compound & space group & case & functional & γ$_{surf}$ [J m-2] \\
\hline
TiNb$_{2}$Ru$_{3}$(110) & #123 & 8.6-Å-thick slab & PET-OMat-S (machine-learned potential) & 2.22 \\